{"formula": "interstitial O near the a-Al2O3/a-SiO2 interface", "case": "3.4 Å from interface 1 on the a-Al2O3 side, q = +1: 1 O + 1 Si neighbours, q = -2: 2 Si neighbours", "xc": "TASK", "remark": "one site in one model; the defect moves or rebonds away from this site; its depth differs with its charge; the same calculation in HSE06 missed its lab check", "U_eff = E(q+1) + E(q−1) − 2E(q) at q = 0 [eV]": 1.64}
{"formula": "TiAlN2", "sg": "I41/amd", "case": "He trapped at a vacancy of Al, He next to 6 N and 4 Al, one Ti atom moved from its own site to a site of Al", "xc": "r2SCAN", "shortest helium-nitrogen distance [angstrom]": 2.17, "shortest helium-aluminum distance [angstrom]": 2.81, "distance from He to the nearest ideal Ti lattice site (vacant) [angstrom]": 0.00}